{"compound": "magnesium orthovanadate", "space_group": "Cmce", "method": "DFT-HSE06", "computed E_gap [eV]": 5.10, "lab value": "optical gap = 3.85 eV (fundamental absorption boundary, optical absorption)"}
{"compound": "ZrSnSe4", "space_group": "Imm2", "method": "DFT-HSE06", "computed E_gap [eV]": 1.19}
{"compound": "BaMn2O3", "space_group": "Immm", "method": "DFT-r2SCAN", "density ρ [g cm⁻³]": 5.85, "E_hull (compound itself excluded from the hull) [meV per atom]": 15, "cohesive energy [eV atom⁻¹]": 5.07}
{"compound": "Pd4Au3", "space_group": "Immm", "method": "r2SCAN, from the Fermi surface", "mean plasma frequency [eV]": 5.37}
{"compound": "LaInS3", "space_group": "Pnma", "method": "DFT-r2SCAN", "K_0 [GPa]": 80}
{"compound": "Li2PtO2", "space_group": "Immm", "method": "r2SCAN+rVV10", "lattice thermal conductivity along the most conductive direction at 300 K (BTE, r2SCAN) [W m-1 K-1]": 28.37}
{"compound": "wurtzite-stannite Cu2MgSiS4", "method": "DFT-HSE06", "highest principal lattice thermal conductivity at 300 K from the Peierls–Boltzmann equation with the HSE06 hybrid functional [W m-1 K-1]": 4.70}
{"compound": "CH2ON4", "space_group": "P4_12_12", "method": "r2SCAN+rVV10", "K_0 [GPa]": 15}
{"compound": "MgV4Se8", "space_group": "F-43m", "method": "DFT-r2SCAN", "shear modulus [GPa]": 31, "elastic modulus [GPa]": 80}
{"compound": "yavapaiite-type BaGe(PO4)2", "method": "HSE06, of the electrons alone, at long wavelengths", "birefringence": 0.027, "refractive index": 1.651}
{"compound": "Sr2Pd2Sn", "space_group": "Fdd2", "method": "DFT-r2SCAN", "density ρ [g cm⁻³]": 6.49, "E_hull (compound itself excluded from the hull) [meV per atom]": -22, "cohesive energy [eV atom⁻¹]": 3.80, "density of states at the Fermi level [per eV per atom]": 0.09}
{"compound": "K2ThS3", "space_group": "C2/m", "method": "strained cells' stresses (r2SCAN+rVV10)", "longitudinal modulus C_L as entered in AMSET [GPa]": 67}